First-principles data

1. ZnCd2Mn3Te6 (P312): DFT (r2SCAN) (remark: not the ground state) near-Fermi-level density of states (DOS, window half-width ≈ 0.4 eV) 0.168 states/eV per atom, spin polarization ratio near the Fermi energy 37.51 %, maximum site-projected spin moment 4.441 μ_B
2. cubic GaAl3N4 (P-43m), point defect V(Al)^{0}, 32 atoms per supercell: DFT (r2SCAN) total magnetization of the cell 3 μ_B, maximum site-projected spin moment 0.469 μ_B
3. FeNiB2 (I-4m2), (100) surface, 7.4 Å film: DFT (PBE) specific surface energy 2.79 J m-2
4. orthorhombic V3Ga (vanadium-gallium) (Cmmm), (0 1 0) face, t_film = 8.3 Å: DFT (PBE) vacuum work function 4.48 eV
5. trigonal Ga2AlP2As (11-20) (P3m1), t_film = 5.9 Å: RPBE (remark: doubtful: it includes the strain energy of another functional's geometry) specific surface energy 0.67 J m-2
6. trigonal Ga3AlP2As2 (P3m1): hybrid DFT (HSE06) calculated largest gap near EF 1.887 eV, calculated gap between the highest occupied and lowest unoccupied levels 1.887 eV
7. Ag (silver), (0 0 1) face, t_film = 4.1 Å: DFT (PBEsol) mean nearest-neighbour distance 2.812 Å, geometric slab thickness excluding atomic radii 1.949 Å, minimum distance between any two atoms 2.812 Å
8. hexagonal ZrN (zirconium nitride) (P63/mmc), (10-10) face, t_film = 11.0 Å: rev-vdW-DF2 near-Fermi-level density of states (DOS, window half-width ≈ 0.2 eV) 0.368 states/eV per atom
9. rhombohedral Cd5S4Se (R3m): PET-OMat-S (machine-learned potential) E_f -0.64 eV/atom
10. tetragonal Ag2CuAl9 (P4/mmm): DFT (PBEsol) lattice constant a 3.977 Å, cell parameter along the c axis 12.05 Å
11. CuCr2Se4 (I41/amd), In substituting for Cu, 1 in 4: DFT (PBE) energy of substitution -0.38 eV
12. Rh3Si2 (P-3m1), (0001) surface, 10.1 Å film: MACE-MPA-0 (machine-learned potential) specific surface energy 1.85 J m-2
13. tetragonal Sr2CuO4 (0 0 1) (I4/mmm), t_film = 18.6 Å: DFT (PBE) specific surface energy 0.51 J m-2
14. α-tungsten trioxide (P4/nmm), point defect H(i)^{0}, tungsten-rich, 32 atoms/cell: SCAN (remark: doubtful: it includes the strain energy of another functional's geometry) ΔEf 2.29 eV
15. monoclinic CaLaCu4Ge4 (C2/m): optB88-vdW near-Fermi-level density of states (DOS, window half-width ≈ 0.2 eV) 0.324 states/eV per atom
16. GeSi3 (P3m1): HSEsol calculated largest gap near EF 0.833 eV, calculated gap between the highest occupied and lowest unoccupied levels 0.833 eV
17. GeSiO3 (R-3), sheet, 1 layer: GLLB-SC electron effective mass m* 1.29 mₑ
18. PbZnSeTe (R3m): PBE+D3(BJ) reciprocal of the direction-averaged inverse hole effective mass 0.434 mₑ
19. Sn7Ge (P-43m): PET-OMAD-S (machine-learned potential) mean atomic volume 33.2 Å³/atom
20. trigonal KNa5Sb2 (P3m1): PET-OMAD-S (machine-learned potential) S-wave velocity of the polycrystalline material 2.033 km s⁻¹, θD from the mean sound velocity 214.0 K
21. rhombohedral SiSn (R-3m), point defect Sb(Si), 1 out of 14: PET-OMAD-S (machine-learned potential) energy of substitution 0.11 eV
22. Ni2In3 (P-3m1), (0001) surface, 10.6 Å film: DFT-LDA vacuum work function 4.40 eV
23. NiAs-type chromium(II) selenide (10-10) (P63/mmc), t_film = 9.8 Å: BLYP (remark: not the ground state) near-Fermi-level density of states (DOS, window half-width ≈ 0.2 eV) 0.383 states/eV per atom, spin polarization ratio near the Fermi energy 65.93 %, maximum site-projected spin moment 4.039 μ_B
24. cubic KVH3 (Pm-3m), point defect Mo(V), 1 out of 8: RPBE total magnetization of the cell 1 μ_B, maximum site-projected spin moment 2.596 μ_B